Computed values

At the r²SCAN+D4 level, cubic ClGa (No. 225) shows a net magnetic moment μ of 0.00 Bohr magnetons per atom.